{"formula": "Si(110) with a monolayer of H (one on each outermost Si atom)", "case": "etch step (*Si)(*SiH)2SiF + H2O2(g) → (*Si)(*SiH)SiF(OH) + *SiH(OH) (H2O2 breaking the Si-Si chain bond), 1.25 nm² cell", "xc": "RPBE//r2SCAN+rVV10", "remark": "not checked against measurements", "reactant adsorption energy (negative if bound) [eV]": 0.08, "energy of the product state with respect to the non-interacting reactants [eV]": -3.03}
{"formula": "bare TiN(100)", "case": "etch step CF4(g) → CF3 (on 2 Ti) + F (on 1 Ti) (CF4 breaking its C-F bond), 1.16 nm² cell", "xc": "RPBE//r2SCAN+rVV10", "remark": "not checked against measurements", "adsorption energy before reaction (negative if bound) [eV]": 0.22, "reaction energy ΔEr from the isolated reactants to the product [eV]": -1.62}
{"formula": "clean (110) facet of GaSb", "case": "etch step *SbH + HCl(g) → Cl (on 1 Ga) + *SbH-H (HCl splitting its H-Cl bond; once the site has reacted with 1 HCl), 1.58 nm² cell", "xc": "r2SCAN+rVV10", "remark": "not checked against measurements", "reactant adsorption energy (negative if bound) [eV]": -0.64, "energy of the product state with respect to the non-interacting reactants [eV]": -0.48}
{"formula": "β2(2×4) reconstruction of otherwise bare InAs(001)", "case": "reaction AsH2C(CH3)3(g) + CH3* → AsHC(CH3)3* + CH4(g) (exchange with a surface group; the molecule's H atom bonds to the surface group's C atom, and the rest of the molecule stays on the surface) at a surface In atom at the trench's edge, a neighbouring As bears H, 2.96 nm² cell", "xc": "HSE06-D3(BJ)//r2SCAN+rVV10", "remark": "not checked against measurements", "adsorption energy before reaction (negative if bound) [eV]": -1.23, "reaction energy with both reactants and products at infinite separation [eV]": -0.91, "ΔE_rxn from the separated reactants to the adsorbed products, prior to desorption [eV]": -1.21, "energy needed to release the adsorbed product into the gas phase [eV]": 0.30}
{"formula": "hydroxylated monoclinic ZrO₂(1̄11) surface bearing 4.5 bridging OH per nm²", "case": "reaction O-H* + HfCp(NMe2)3 → O-Hf(C5H5)(NMe2)2* + HNMe2 (first ligand exchange), 1.33 nm² cell", "xc": "HSE06-D3(BJ)//r2SCAN+rVV10", "remark": "not checked against measurements; includes a rearrangement of the surface", "reactant adsorption energy (negative if bound) [eV]": -1.72}
{"formula": "α-cristobalite SiO₂(101) with 4.9 single Si-OH groups per nm²", "case": "reaction O-ZnMe* + O3 → O-Zn(OOOMe)* (oxidant's insertion; following O-H* + ZnMe2 → O-ZnMe* + CH4; the grafted Zn is bonded to one O of the surface), 1.63 nm² cell", "xc": "r2SCAN+rVV10", "remark": "not checked against measurements; its electronic state is in doubt; the surface has already gained unpaired spins", "adsorption energy before reaction (negative if bound) [eV]": -0.99}
{"formula": "germanium (100) surface in the 2×1 reconstruction with one fluorine atom at each end of every dimer", "case": "etch step (*Ge)2GeF2 + Br2(g) → (*Ge)GeBrF2 + *GeBr (Br2 breaking the Ge-Ge back bond; once the site has reacted with 1 F2), 1.28 nm² cell", "xc": "RPBE//r2SCAN+rVV10", "remark": "not checked against measurements", "reactant adsorption energy (negative if bound) [eV]": 0.47, "energy of the product state with respect to the non-interacting reactants [eV]": 0.05, "reaction energy at the most favourable site found (product relative to separated reactants) [eV]": -0.47}
{"formula": "H/GaN(0001̄)", "case": "reaction InCH3(g) + H* → InH(CH3)* (insertion in a surface bond) at a surface N atom, H on three top atoms in four, 1.05 nm² cell", "xc": "r2SCAN+rVV10", "remark": "not checked against measurements", "adsorption energy before reaction (negative if bound) [eV]": -1.29, "overall reaction energy, from the separated reactants to the product [eV]": -1.00}